DFT results

At the r²SCAN level, Au on Zr's site in amorphous Zr41Si11N48 (mean over sites) (remark: not checked against measurements; a learned potential made the glass; some hops don't start from their lowest state; sites were chosen for an easy hop of the host's atom) shows a barrier to jump into a neighbouring Zr vacancy of 0.33 eV.
At the PBEsol on r2SCAN geometries level, Be substituted at the Zr position in non-crystalline ZrB<sub>2</sub> (mean across local environments, one per site) (remark: not checked against measurements; a learned potential made the glass; sites were chosen for an easy hop of the host's atom) shows a barrier to jump into a neighbouring Zr vacancy of 0.61 eV.
According to PBEsol on r2SCAN geometries, B on Zr's site in amorphous ZrB2 (mean over sites) (remark: not checked against measurements; a learned potential made the glass; some hops don't start from their lowest state; sites were chosen for an easy hop of the host's atom) has a barrier to jump into a neighbouring Zr vacancy of 0.70 eV.
According to r²SCAN, B on Zr's site in amorphous Zr41Si11N48 (mean over sites) (remark: not checked against measurements; a learned potential made the glass; some hops don't start from their lowest state; sites were chosen for an easy hop of the host's atom) has a barrier to jump into a neighbouring Zr vacancy of 1.27 eV.